Crystal  Space group  System  Theory  ¹⁴N isotropic hyperfine coupling constant [MHz]  Nitrogen-14 anisotropic hyperfine parameter (A∥ − a)/2 [MHz]  Quadrupolar coupling constant CQ for nitrogen-14 [MHz]  Voronoi atomic spin population ρ [electrons]
wurtzite AlN  P6_3mc, No. 186  Y–Zn defect pair (Y_Al–Zn_Al), charge 0, spin 1/2, about Cs symmetry, nucleus: N with 2 Al at 1.86 to 1.87 Å, 1 Zn at 2.07 Å and 1 Y at 2.17 Å, with the most spin  DD-PBE0 on HSE06 geometries  22.7  29.9  5.03  0.627
wurtzite GaN  -  Cd–Ge defect pair (Cd_Ga–Ge_Ga), charge +1, spin 1/2, about C1 symmetry, nucleus: N with 3 Ga at 1.90 to 1.93 Å and 1 Cd at 2.13 Å, 3.54 Å from the atom with the most spin  PBEsol on HSE06 geometries  1.31  3.03  0.60  0.060